First-principles data

| Formula | Space group | Case | Functional | Mean distance from Be to 3 N neighbours (for the defect's Be) [Å] | Net spin moment [μB] |
|---|---|---|---|---|---|
| wurtzite gallium nitride | P6_3mc, No. 186 | Be_i-Mg_Ga associate, Cs-symmetric defect, net charge +1 | DFT (r2SCAN) | 1.678 | 0 |